{"formula": "Pb₃GeO₅", "sg": "P2₁", "xc": "r2SCAN", "remark": "signs depend on the cell's orientation", "r61^ion [pm/V]": 1.08, "r63^ion [pm/V]": 1.07, "r32^ion [pm/V]": -0.74, "r43^ion [pm/V]": -0.59, "r22^ion [pm/V]": -0.88, "r52^ion [pm/V]": -0.29}
{"formula": "ZnInAlS₄", "sg": "I4̄", "xc": "r2SCAN", "remark": "signs depend on the cell's orientation", "r41^ion [pm/V]": -0.94, "r63^ion [pm/V]": -0.48, "r51^ion [pm/V]": 0.03, "r13^ion [pm/V]": 0.07}
{"formula": "AgAlSeS", "sg": "Cc", "xc": "r2SCAN", "remark": "signs depend on the cell's orientation", "r51^ion [pm/V]": 1.07, "r42^ion [pm/V]": -1.09, "r13^ion [pm/V]": 1.05, "r23^ion [pm/V]": -0.95, "r53^ion [pm/V]": 0.05, "r31^ion [pm/V]": -0.07}
{"formula": "ZrOSe", "sg": "P2₁3", "xc": "r2SCAN", "remark": "signs depend on the cell's orientation", "r41^ion [pm/V]": -0.87}
{"formula": "Sr₃SnSe₄", "sg": "Pmm2", "xc": "r²SCAN and r²SCAN+rVV10", "remark": "signs depend on the cell's orientation", "r51^ion [pm/V]": 62.5, "r13^ion [pm/V]": 4.01, "r33^ion [pm/V]": 15.9, "r42^ion [pm/V]": 0.93, "r23^ion [pm/V]": 0.28}
{"formula": "CaB2C6", "sg": "Fmm2", "xc": "r2SCAN", "remark": "signs depend on the cell's orientation", "r33^ion [pm/V]": 0.59, "r51^ion [pm/V]": -2.22, "r13^ion [pm/V]": -1.66, "r23^ion [pm/V]": 0.20, "r42^ion [pm/V]": 0.13}
{"formula": "tungsten diselenide", "sg": "P6₃mc", "xc": "r²SCAN and r²SCAN+rVV10", "remark": "signs depend on the cell's orientation", "r33^ion [pm/V]": -0.01, "r51^ion [pm/V]": 0.00, "r13^ion [pm/V]": 0.00}
{"formula": "beryllium sulfide", "sg": "P6₃mc", "xc": "r2SCAN", "remark": "signs depend on the cell's orientation", "r33^ion [pm/V]": 0.85, "r13^ion [pm/V]": -0.40, "r51^ion [pm/V]": -0.40}
{"formula": "Cs3B6H12S4Br", "sg": "P63mc", "xc": "r2SCAN", "remark": "signs depend on the cell's orientation", "r33^ion [pm/V]": 0.68, "r13^ion [pm/V]": -0.26, "r51^ion [pm/V]": -0.11}
{"formula": "Cs₂LiPO₄", "sg": "Cmc2₁", "xc": "r2SCAN", "remark": "signs depend on the cell's orientation", "r33^ion [pm/V]": 1.49, "r13^ion [pm/V]": -1.50, "r51^ion [pm/V]": -1.24, "r42^ion [pm/V]": 0.11, "r23^ion [pm/V]": -0.20}
{"formula": "Cd2TeS", "sg": "P-4m2", "xc": "r²SCAN and r²SCAN+rVV10", "remark": "signs depend on the cell's orientation", "r51^ion [pm/V]": -0.85, "r13^ion [pm/V]": -0.62}
{"formula": "InAl₂As₃", "sg": "Cc", "xc": "r²SCAN and r²SCAN+rVV10", "remark": "signs depend on the cell's orientation", "r33^ion [pm/V]": 0.59, "r21^ion [pm/V]": 0.39, "r62^ion [pm/V]": 0.46, "r11^ion [pm/V]": -0.51, "r23^ion [pm/V]": -0.30, "r42^ion [pm/V]": -0.33}
{"formula": "Cu3POSe3", "sg": "Cm", "xc": "r2SCAN", "remark": "signs depend on the cell's orientation", "r31^ion [pm/V]": -1.61, "r53^ion [pm/V]": -1.21, "r11^ion [pm/V]": 0.61, "r23^ion [pm/V]": -0.22, "r42^ion [pm/V]": 2.46, "r13^ion [pm/V]": -0.26}
{"formula": "YInTe₃", "sg": "Ama2", "xc": "r²SCAN and r²SCAN+rVV10", "remark": "signs depend on the cell's orientation", "r33^ion [pm/V]": 2.06, "r23^ion [pm/V]": -1.86, "r51^ion [pm/V]": -0.70, "r13^ion [pm/V]": 0.04, "r42^ion [pm/V]": -0.45}
{"formula": "Bi12GeO20", "sg": "I23", "xc": "r2SCAN", "remark": "signs depend on the cell's orientation", "r41^ion [pm/V]": -2.59}
{"formula": "CaBi2Ta2O9", "sg": "Cmc21", "xc": "r2SCAN", "remark": "signs depend on the cell's orientation", "r33^ion [pm/V]": 10.6, "r23^ion [pm/V]": 10.8, "r42^ion [pm/V]": 9.93, "r51^ion [pm/V]": -2.70, "r13^ion [pm/V]": 1.29}
{"formula": "Cu3TaTe2S2", "sg": "Cmm2", "xc": "r2SCAN", "remark": "signs depend on the cell's orientation", "r51^ion [pm/V]": 0.08, "r33^ion [pm/V]": -0.24, "r13^ion [pm/V]": 0.49, "r23^ion [pm/V]": -0.09, "r42^ion [pm/V]": -0.20}
{"formula": "CdAl₄Sb₄S", "sg": "R3m", "xc": "r²SCAN and r²SCAN+rVV10", "remark": "signs depend on the cell's orientation", "r33^ion [pm/V]": -1.40, "r22^ion [pm/V]": 0.29, "r13^ion [pm/V]": -0.03, "r51^ion [pm/V]": -0.02}
{"formula": "Li₂SnTeO₆", "sg": "Pnn2", "xc": "r2SCAN", "remark": "signs depend on the cell's orientation", "r13^ion [pm/V]": 0.49, "r51^ion [pm/V]": 0.50, "r42^ion [pm/V]": -0.14, "r23^ion [pm/V]": 0.04, "r33^ion [pm/V]": 0.09}
{"formula": "chalcopyrite-type NaPN₂", "xc": "r2SCAN", "remark": "signs depend on the cell's orientation", "r41^ion [pm/V]": -0.06, "r63^ion [pm/V]": 0.63}
{"formula": "strontium magnesium fluoride", "sg": "Cmc2₁", "xc": "r2SCAN", "remark": "signs depend on the cell's orientation", "r42^ion [pm/V]": 1.92, "r13^ion [pm/V]": -0.55, "r33^ion [pm/V]": -0.43, "r51^ion [pm/V]": 0.18, "r23^ion [pm/V]": 0.18}
{"formula": "Zn3GaRhO6", "sg": "R3m", "xc": "r2SCAN", "remark": "signs depend on the cell's orientation", "r51^ion [pm/V]": -0.04, "r13^ion [pm/V]": -0.07, "r33^ion [pm/V]": -0.42, "r22^ion [pm/V]": -0.14}
{"formula": "kesterite Ag2ZnGeS4", "sg": "I-4", "xc": "r2SCAN", "remark": "signs depend on the cell's orientation", "r41^ion [pm/V]": -1.37, "r63^ion [pm/V]": -1.30, "r51^ion [pm/V]": 0.27, "r13^ion [pm/V]": -0.09}
{"formula": "gallium(III) telluride", "sg": "Cc", "xc": "r²SCAN and r²SCAN+rVV10", "remark": "signs depend on the cell's orientation", "r33^ion [pm/V]": -3.45, "r21^ion [pm/V]": -0.49, "r62^ion [pm/V]": -0.29, "r23^ion [pm/V]": 0.84, "r42^ion [pm/V]": 0.48, "r11^ion [pm/V]": -0.33}